{"formula": "TaCl₅ on Ru(0001) with every fcc hollow filled by H", "case": "coverage 0.99 per nm², intact", "xc": "r2SCAN+rVV10", "shortest adsorbate-surface Ta(ads)···Ru(surf) contact (non-bonded) [Å]": 4.36, "largest-magnitude change in Ta-Cl bond length on adsorption (signed) [Å]": 0.043}